r2SCAN meta-GGA gives Ag4Zn2Ga5 (#12) a shortest distance between two atoms of 2.695 Å. r2SCAN meta-GGA predicts that FrAsH(0 1 0) (#12) (11.5 Å thick film) has an electron affinity of 1.54 eV. r2SCAN meta-GGA gives a Mn_Cu center (3-fold site) in Ca2LaCu4Si4 (#12) (1 of 12 replaced) a density of states within about 0.4 eV of the Fermi level of 0.431 states/eV per atom, a spin polarisation near the Fermi level of -2.80 %, a net spin moment of the cell of 3.893 μB and a largest spin moment on one atom of 3.765 μB. HSE06 hybrid DFT predicts that a Zn_Cd center (site 1 of 2) in CdHg2Te3 (#6) (1 of 4 replaced) has a calculated widest gap near the Fermi level of 0.426 eV and a calculated gap between filled and empty levels of 0.426 eV. HSE06 hybrid DFT predicts that PbSnS2(0 1 0) (#59) (11.7 Å thick film) has an ionization energy of 4.50 eV. DD-r²SCANH predicts that ordered Ba0.5Ca0.5Al2O4 (#6) has a calculated band gap of 7.35 eV. r²SCAN+D3(BJ)-ATM gives a Hf_Se^{0} center (site 3 of 5) in Hf4TaSe10 (#164) (45-atom supercell, referenced to the pure elements) (remark: doubtful: it includes the strain energy of another functional's geometry) a formation energy of 4.44 eV. HSE03 predicts that Fe2Au4Pd3 (C2/m) has a volume of 16.0 Å³/atom. DFT (PBEsol) predicts that Sc2Hf3N4(10-10) (#164) (11.0 Å thick film) has a work function of 3.69 eV. DFT-LDA predicts that Mg4Cu2AuGe (#12) has a density of states within about 0.4 eV of the Fermi level of 0.279 states/eV per atom. r2SCAN meta-GGA gives a Ge_i^{0} center in Ca5Ge3 (#140) (supercell of 32 atoms, under germanium-rich conditions) a formation energy of 0.66 eV. DFT (PBEsol) gives a Lu_Pt center in NiAs-type PtSn (#194) (1 of 16 replaced) a density of states within about 0.4 eV of the Fermi level of 0.417 states/eV per atom.